With B2GP-PLYP-D3(BJ)//ωB97X-D3(BJ), we obtain for the gas-phase dissociation MeNHNH2 → N2H3 + CH3 (parent molecule: methylhydrazine) (remark: not checked against measurements) a BDE(0 K) of 2.66 eV.